Simulation summary

r2SCAN gives palladium germanide (Pd$_{7}$Ge) (Fm$\bar{3}$m, #225) a volume of 14.8 Å³/atom.
r2SCAN+rVV10 predicts that PtTe2Br (C2/m) has an electrons per atom (filled shells, Pt 5d) of 8.9, a band centre from the Fermi level (filled shells, Pt 5d) of -3.79 eV, an electrons per atom (filled shells, Te 5s) of 1.9, a band centre from the Fermi level (filled shells, Te 5s) of -11.38 eV, an electrons per atom (filled shells, Te 5p) of 3.8 and a band centre from the Fermi level (filled shells, Te 5p) of -3.43 eV.
r2SCAN predicts that tantalum germanide (TaGe) (Immm, #71) has a nearest neighbours (Ge–Ge) of 2.45 Å and a nearest neighbours (Ta–Ge) of 2.67 Å.
r2SCAN+U predicts that mullite-type YbMn$_{2}$O$_{5}$ has a formation energy of -2.52 eV/atom.
r2SCAN+rVV10 gives francium gallium selenide (FrGaSe$_{2}$) (C2/c, #15) an energy above hull of 0.0 meV/atom, a density of 5.44 g/cm³ and a formation energy with spin-orbit coupling of -1.131 eV/atom.
r2SCAN predicts that Mo$_{3}$Ru intermetallic (Pm$\bar{3}$n, #223) has a states at the Fermi level of 1.00 per eV per atom.
r2SCAN+rVV10 predicts that bismuth indium tin bromide (BiInSn$_{2}$Br$_{8}$) (P$\bar{1}$, #2) has a calculated band gap of 1.72 eV.
r2SCAN predicts that Ca2GaSi (P21/m) has a mean interband ε2 from 800 to 2500 nm of 7.3.
r2SCAN predicts that YIr$_{2}$Sn$_{2}$ intermetallic (P4/nmm, #129) has a colour CIELAB (L*) of 75, a colour CIELAB (a*) of -1, a colour CIELAB (b*) of 6 and a colour CIELAB (C*) of 6.
r2SCAN predicts that Ce$_{2}$SbO$_{2}$ (I4/mmm, #139) has a mean Bader charge (Ce) of 1.98 e, a mean Bader charge (Sb) of -1.35 e and a mean Bader charge (O) of -1.31 e.
r2SCAN gives MgNbMn$_{4}$ intermetallic (F$\bar{4}$3m, #216) a permittivity at 633 nm (ε1) of -6.3 and a permittivity at 633 nm (ε2) of 30.
r2SCAN predicts that Y$_{3}$Mg$_{3}$Ir$_{2}$Cu intermetallic (P$\bar{6}$2m, #189) has a unscreened plasma energy of free electrons of 3.31 eV, a least unscreened plasma energy over polarisations of 2.72 eV, a lowest plasmon of 13.09 eV, a plasmonic quality −ε1/ε2 at 633 nm of 0.34, a sunlight absorbed by an opaque piece of 37 % and a daylight through a 10 nm film of 23 %.